Calculations on rhombohedral Co₃NiCu₃(112̄0) (space group R3m) (4.9 Å thick layer) with r2SCAN meta-GGA yield a magnetic moment per atom of 0.94 Bohr magnetons per atom. Calculations on Mn2Fe5Al (space group I4/mmm) with PBEsol+SOC yield a magnetic moment per atom of 1.20 Bohr magnetons per atom.